Computed values

## C13H6S12 (space group P-1, No. 2)
HSEsol results
theoretical energy gap: 1.58 eV

## Ag2InSbSe4 (space group I-4m2, No. 119), +1% biaxial strain in the (001) plane, other dimensions held
HSE06 results
theoretical energy gap: 0.00 eV

## CaO (space group Pm-3m), at 2 GPa
WC results
theoretical energy gap: 2.70 eV
expt.: CaO (Fm-3m) at ambient pressure: band gap = 7.0 eV

## tetragonal BiFeO3, -1.5% uniaxial strain along [100]
rev-vdW-DF2 results
theoretical energy gap: 0.38 eV

## ordered In0.2Al0.8P0.8As0.2 (space group I-4, No. 82)
PBEsol results
theoretical energy gap: 1.52 eV

## calcium titanium hydride CaTiH5 (space group Imma, No. 74)
HSE06 results
remark: doubtful
theoretical energy gap: 1.39 eV

## Ta-Mn-Pd compound TaMnPd6 (space group P-6m2, No. 187)
HSE06 results
theoretical energy gap: 0.00 eV

## copper cadmium titanium selenide Cu2CdTiSe4 (space group Fmm2, No. 42)
r²SCANh results
theoretical energy gap: 1.37 eV

## Mg2ZnHgSe4 (space group Cm)
HSE06 results
theoretical energy gap: 1.98 eV

## SeO2 (space group P212121, No. 19)
HSE06+D3 results
theoretical energy gap: 4.79 eV

## InGa2TeSe2 (space group P3m1), -2% biaxial strain in the (0001) plane
GW (G₀W₀@HSE06) results
theoretical energy gap: 1.69 eV

## calcium magnesium zinc nitride Ca2MgZnN (space group P4/mmm, No. 123)
SOGGA results
theoretical energy gap: 0.00 eV

## C5H8Cl8Nb2O5 (space group P21/c, No. 14)
HSE06+D3(BJ) results
theoretical energy gap: 3.55 eV

## rubidium samarium oxide RbSmO2 (space group R-3m, No. 166)
HSE06 results
theoretical energy gap: 0.00 eV

## Hg3Zn3S4Se2 (space group P3m1), +1.5% uniaxial strain along [11-20]
HSE06 results
theoretical energy gap: 0.69 eV

## Ba3SrNb2O9 (space group P-3m1), +4.5% shear strain between [0001] and [11-20]
PBEsol results
theoretical energy gap: 2.98 eV

## barium gallium tin oxide BaGa2SnO6 (space group P4/mmm, No. 123)
HSE06 results
theoretical energy gap: 0.00 eV

## Ta2V3W (space group R-3m)
r2SCAN results
theoretical energy gap: 0.00 eV

## Y5LiIn4 (space group P4/mmm), at 4 GPa
WC results
theoretical energy gap: 0.00 eV

## In6P3AsSb2 (space group P3m1), -1% uniaxial strain along [0001]
MS2 results
theoretical energy gap: 0.00 eV

## strontium silver tin sulfide SrAg2SnS4 (space group I222, No. 23), -1.6% uniaxial strain along [010]
HSE06 results
theoretical energy gap: 1.16 eV

## TiTaNiGa5 (space group P4/mmm)
PBEsol+DMFT results
theoretical energy gap: 0.00 eV

## Fe3N2 (space group R-3c), spins parallel
HSE06 results
theoretical energy gap: 0.00 eV

## dolomite-type Mg0.5Cd0.5CO3
HSE06 results
theoretical energy gap: 5.67 eV

## C16H8Br8GaS4Se8 (space group C2/c), +1% uniaxial strain along [001], other dimensions held
HSE06+D3(BJ) results
theoretical energy gap: 0.00 eV

## calcium lead hafnium oxide CaPb2Hf3O9 (space group Cmmm, No. 65), at 1.5 GPa
evGW@r²SCAN results
theoretical energy gap: 3.88 eV

## lead fluoride PbF4 (space group C2/c, No. 15)
PBEsol+D3(BJ) results
theoretical energy gap: 1.08 eV

## niobium tungsten aluminum carbide NbW2AlC2 (space group P63/mmc, No. 194), on the lattice of ZrW2AlC2
HSE06 results
theoretical energy gap: 0.00 eV

## SiSn (space group P-3m1)
evGW@r²SCAN results
remark: doubtful
theoretical energy gap: 0.84 eV

## cesium lithium rhodium fluoride Cs2LiRhF6 (space group Fm-3m, No. 225)
SG4 results
theoretical energy gap: 1.82 eV

## copper mercury gallium selenide CuHg2GaSe4 (space group Ama2, No. 40)
r2SCAN results
theoretical energy gap: 0.00 eV

## Ti-Pt-Sn compound TiPtSn (space group P63/mmc, No. 194), on the lattice of TiPtAl
MS-B86bl results
theoretical energy gap: 0.00 eV